DFT results

PET-MAD (on structures that it relaxed, not DFT) run on Ga₂Ti₄N₃ (R-3m), (0001) slab finished: barrier to splitting gaseous H2 by a learned potential, which relaxed the structures = 0.92 eV
PET-MAD (on structures that it relaxed, not DFT) run on LaPd2Ge2 (I4/mmm), (103) surface finished: barrier to splitting gaseous H2 by a learned potential, which relaxed the structures = 0.17 eV, barrier to splitting adsorbed H2 by a learned potential, which relaxed the structures = 0.23 eV